We ran HSE06 hybrid DFT on Ag2CdSnSe4 (Ama2) (remark: doubtful: it includes the strain energy of another functional's geometry) and found that its energy relative to the I-42m order is 110.3 meV/atom.
When Cu2GaAlS4 (Ama2, #40) is calculated with PBEsol+D3(BJ)+U (remark: doubtful: it includes the strain energy of another functional's geometry), the energy relative to the I-42m order is 44.04 meV/atom.
We ran DFT (PBEsol) on Cd3HgTe4 (Amm2, #38) and found that its energy relative to the I-42m order is -0.503 meV/atom.
We ran revPBE0 on CdHg3S4 (Amm2, #38) (remark: doubtful: it includes the strain energy of another functional's geometry) and found that its energy relative to the I-42m order is -0.129 meV/atom.
We ran Stillinger-Weber (force field) on Hg3ZnTe4 (Amm2) and found that its energy relative to the I-42m order is 4.000 meV/atom.
We ran PET-OMAD-S (machine-learned potential) on AgCuAl2Se4 (Amm2, #38) and found that its energy relative to the I-42m order is 8.551 meV/atom.
When Cd2SnGeAs4 (C2, #5) is calculated with PET-OMat-S (machine-learned potential), the energy relative to the I-42m order is -27.50 meV/atom.
When AgCd2AlS4 (C2, #5) is calculated with HSEsol (remark: doubtful: it includes the strain energy of another functional's geometry), the energy relative to the I-42m order is 8.604 meV/atom.
When HfZr2Pt4Bi4 (C2, #5) is calculated with HSE06 hybrid DFT (remark: doubtful: it includes the strain energy of another functional's geometry), the energy relative to the I-42m order is 3.005 meV/atom.
We ran r2SCAN meta-GGA on Mg2CuGaSe4 (Ama2, #40) and found that its energy relative to the I-42m order is 24.32 meV/atom.
When MgGa2SnN4 (Pmm2, #25) is calculated with MS2 (remark: doubtful: it includes the strain energy of another functional's geometry), the energy relative to the I-42m order is 42.10 meV/atom.
When SnHg3S4 (I-42m, #121) is calculated with DFT (PBEsol), the energy relative to the I-42m order is 0.000 meV/atom.
When BaAg2SnSe4 (P-42c, #112) is calculated with MS1 (remark: doubtful: it includes the strain energy of another functional's geometry), the energy relative to the I-42m order is 131.6 meV/atom.
When Cu2TlAlSe4 (Ama2, #40) is calculated with r2SCAN meta-GGA, the energy relative to the I-42m order is 34.77 meV/atom.
We ran mBEEF on Ga4SnSb2Te (Fmm2, #42) (ordered Fmm2 structure) (remark: doubtful: it includes the strain energy of another functional's geometry) and found that its energy relative to the I-42m order is 16.86 meV/atom.
When Mg2CuScS4 (Amm2, #38) is calculated with r²SCAN-L (remark: doubtful: it includes the strain energy of another functional's geometry), the energy relative to the I-42m order is 53.92 meV/atom.